When an In atom (with a share of the trapped electrons; neighbours O at 2.04, 2.19, 2.32 and 2.40 Å; nearest metal In at 2.90 Å; 5.04 Å from the defect) at an O vacancy holding one H (charge -1; as H on metal; the missing O was bonded to 3 In; nearest metals In at 2.0 Å, In at 2.2 Å, In at 2.3 Å, Ga at 3.2 Å and Zn at 3.6 Å) in amorphous InGaZnO4 of low density (4.75 g/cm³) is calculated with HSE06 ΔSCF on r2SCAN geometries (remark: not checked against measurements; a learned potential made the glass; it may ionize in a larger cell; metals trap two of the electrons, and in HSE06 such forms are almost never as stable as charge +1; without the cell's charged background, about 0.2 eV higher per unit of positive charge), the In 3d XPS binding energy shift vs. the mean over In atoms in the defect-free film is -1.21 eV.